Computed values

[DD-PBE0 on HSE06 geometries] monoclinic hafnia, Cu_{i}–S_{O} pair, charge +2, spin 1/2, on the O site with 3 Hf at a mean 2.08 Å, about C1 symmetry, nucleus: O with 1 Cu at 1.93 Å and 3 Hf at 2.12 to 2.26 Å, 1.93 Å from the atom with the most spin: ¹⁷O hyperfine coupling (Axx + Ayy + Azz)/3 = -37.7 MHz, ¹⁷O anisotropic HFCC A_aniso (A∥ = A_iso + 2A_aniso) = -14.9 MHz, e²qQ/h for ¹⁷O = -3.68 MHz, N↑ − N↓ in the atom's Voronoi cell = 0.083 electrons